DFT-r2SCAN gives the AlAu2O2 (10-10) surface (#164) a surface energy per unit area of 1.1 J m⁻².
DFT-r2SCAN gives CuW4Zr (#129) a bulk modulus B0 of 233 GPa.
DFT-r2SCAN predicts that the AlFe7 (001) surface (#139) has a surface energy per unit area of 2.2 J m⁻².
r²SCAN+rVV10 predicts that a neutral Bi vacancy in KBiS2 (R-3m) (Bi-rich) has a formation energy E_f of 4.0 eV.
DFT-HSE06 gives O5V2 (#12) a calculated bandgap of 3.6 eV. Measurements on O5V2 (Pmmn) find a band gap of 2.34 eV.
DFT-HSE06 gives BeSnP2 (I-42d) a formation energy per atom of -0.3 eV/atom.
DFT-r2SCAN predicts that CaKO5Re (#129) has a density of 3.95 g/cm3, an energy relative to competing phases of -1 meV atom⁻¹ and a cohesive energy Ec of 5.43 eV/atom.
DFT-HSE06 gives GeTe3Y (#12) a calculated bandgap of 1.4 eV.
DFT-r2SCAN gives CdO6Sb2 (#150) a density of 6.71 g/cm3, an energy relative to competing phases of -48 meV atom⁻¹ and a cohesive energy Ec of 4.12 eV/atom.
r²SCAN+rVV10 predicts that N8P4PbSn (#8) has a formation energy per atom of -0.5 eV/atom.
DFT-HSE06 predicts that BeO4W (#216) has an atomic volume of 20 Å^3/atom.
DFT-HSE06 predicts that RbTlMgSnO4 (R3c) has a calculated bandgap of 4.0 eV.